Computed values

Pt5PdSi3 (platinum palladium silicide) (Amm2)
functional: DFT-LDA
remark: doubtful: it includes the strain energy of another functional's geometry
heat of formation: -0.67 eV per atom

GeSb2Se4 (R-3m), uniaxially strained by -1.5% along [0001]
functional: r2SCAN+rVV10
average lateral strain: 0.285 %